Computed values

Calculations on a neutral vacancy on the germanium sublattice (V_{Ge}) in ordered Si₀.₈₇₅Ge₀.₁₂₅ (Cm) (cell size N_atoms = 32) with HSE06@PBE (remark: doubtful: the cell, or its vacuum, may be too small for this result) yield a calculated largest energy gap near the Fermi level of 0.783 eV and a calculated occupied-unoccupied gap of 0.783 eV.
With SevenNet-l3i5 (machine-learned potential), we obtain for a neutral indium antisite on the titanium site (In_{Ti}) in InTiZrN (P6̄m2) (pure-element reservoirs, 32-atom supercell) an E_form of 2.91 eV.
With r2SCAN+rVV10, we obtain for HgMg₂ (Pnma) a density of states within about 0.4 eV of the Fermi energy of 0.304 states/eV per atom.
With DFT (PBEsol), we obtain for a 2D sheet of Ge₃Si₃P₄As₂ (remark: doubtful) an IP of 5.52 eV.